Formula; Symmetry; System; Functional; Remark; Result
polar o-ZrO2 co-doped on the cation sublattice with Zn (6.25%) and Mo (6.25%); -; stress-free, one quasi-random Zr28Zn2Mo2O64 cell, single domain, axis 1 the long one and 3 along the polarization as counted from fluorite; HSE06; not checked against measurements; "piezoelectric constant d33 -2.5 pm/V; piezoelectric constant d31 -12.3 pm/V; piezoelectric constant d32 -3.5 pm/V; piezoelectric constant d15 -8.4 pm/V; piezoelectric constant d24 8.3 pm/V; piezoelectric constant d33,f of a clamped film (along c) -5.43 pm/V"
H-elimination step cyclo[C(CH)CHCHCHCH]* → cyclo[C(C)CHCHCHCH]* + H* on an Rh(100) slab; -; -; optB88-vdW//rev-vdW-DF2; not checked against measurements; reaction energy (each species adsorbed separately) 0.02 eV
hydroxylated α-cristobalite SiO2(101) (single silanols, 4.9 OH/nm²); -; band of the torsion of OH bonded to Si (one mode per cell) at the reacting site before the step O-MoCl4* + SiH4 → O-MoHCl3* + SiH3Cl (earlier: MoCl5 binds at O-H and loses Cl as HCl), 1.6 nm² cell; PBEsol; not checked against measurements; infrared intensity (per cell, field normal to the surface) 7.2 km/mol
scandium trialuminide; Pm-3m; randomly located fluorine interstitial defects (F_i), 5.8 per 100 lattice sites, atoms at rest, averaged over directions; PBEsol + Kubo-Greenwood; "not checked against measurements; the interstitials may not be on their most stable site"; "residual resistivity 66.8 μΩ cm; residual resistivity per defect concentration 12 μΩ cm per % of sites"
surface reaction CH3CH2I* → C2H5* + I* on the (110) face of molybdenum with 1.1 preadsorbed C6H5CH3 per nm²; -; 1.75 nm² cell; RPBE//rev-vdW-DF2; "the clean surface's cell may differ in width; further bonds break past the saddle"; energy of the transition state less that on the clean surface, both relative to the gas 0.06 eV
Si3H8(ads) → SiH3SiH2SiH2(ads) + H(ads) on Ni-terminated δ-Ni2Si(100) (axes b < a < c), Si-precovered at 13.4 nm⁻²; -; 1.05 nm² cell; rev-vdW-DF2; "this method missed its lab check on clean surfaces' barriers; the surface itself rearranges"; "activation barrier from the adsorbed reactant 0.57 eV; reverse activation barrier from the separately adsorbed products 1.91 eV; energy of the transition state relative to the gas-phase reactant -0.05 eV"
[TiCl(OH)3(H2O)2]/[TiCl(OH)3(H2O)2]⁻ redox pair in water; -; -; PBE0-D3(BJ)/SMD//B3LYP-D4 with no outer waters and a literature proton hydration energy; "the same calculation in ωB97M-V/SMD missed its lab check; the method's mean absolute error on like measurements is 0.38 V"; standard reduction potential vs SHE -0.96 V
amorphous InGaZnO4; -; "Zn atom (bonded to 4 O; 3.09 Å from the defect) at an O vacancy with one H 2.4 Å away (charge -1; as H on metal; the missing O was bonded to 3 In and 1 Ga; the metals nearest to the vacant site are Ga at 1.4 Å, In at 1.9 Å, In at 2.1 Å, In at 2.5 Å and Ga at 3.4 Å)"; r²SCAN; "not checked against measurements; a learned potential made the glass; it may ionize in a larger cell; metals trap two of the electrons, and in HSE06 such forms are almost never as stable as charge +1; without the cell's charged background, about 0.2 eV higher per unit of positive charge; with the core hole its sign may differ"; "initial-state Zn 1s binding-energy shift (relative to its element's mean in the defect-free film) -0.04 eV; initial-state Zn 1s binding-energy shift (relative to the same atom without the defect) 0.06 eV"
gallium mononitride; -; complex of N-site S and Ga-site Li, charge 0, spin 1/2, about Cs symmetry, nucleus: Ga with 4 N at 1.94 to 1.95 Å, 3.52 Å from the atom with the most spin; DD-PBE0 on HSE06 geometries; -; "quadrupole coupling eQVzz/h of ⁶⁹Ga 1.91 MHz; net spin on the atom (in its Voronoi cell) -0.002 electrons"
step cyclo[C(CH2CH3)(SiI2)CHCHCHCH]* → (C5H4Et)* + SiI2* on Ni/Si-terminated NiSi(010) (axes b < a < c); -; -; optB88-vdW//rev-vdW-DF2; "the same calculation in rev-vdW-DF2 missed its lab check; a lower path, on which other bonds change too, may exist; only an estimate, as no saddle converged"; activation barrier from the adsorbed reactant 1.15 eV
amorphous indium zinc oxide with an atomic In:Zn ratio of 1:1; -; "O atom (bonded to 4 Zn; 3.69 Å from the defect) at interstitial H (charge -1; as a hydroxyl; nearest metals In at 2.6 Å, Zn at 2.6 Å, In at 2.6 Å, In at 2.9 Å and Zn at 2.9 Å)"; r²SCAN; "not checked against measurements; a learned potential made the glass; metals trap two of the electrons, and in HSE06 such forms are almost never as stable as charge +1; includes a lasting rearrangement of the glass; without the cell's charged background, about 0.2 eV higher per unit of positive charge; with the core hole its sign may differ"; "initial-state O 1s binding-energy shift (relative to its element's mean in the defect-free film) -0.16 eV; initial-state O 1s binding-energy shift (relative to the same atom without the defect) -0.17 eV"
amorphous indium gallium zinc oxide with an atomic ratio of In:Ga:Zn = 4:1:1; -; O atom (bonded to 2 In and 1 Ga at 1.79 to 2.14 Å), defect-free, quenched sample 6; r²SCAN; "such values missed their lab check; a learned potential made the glass"; "quadrupole coupling C_Q of ¹⁷O 5.28 MHz; field-gradient asymmetry η 0.55"